A (110)-oriented surface of SrGeN2 [I-42d, No. 122] (8.0 Å thin film) was studied in vdW-DF-cx, where its EA equals 1.78 eV.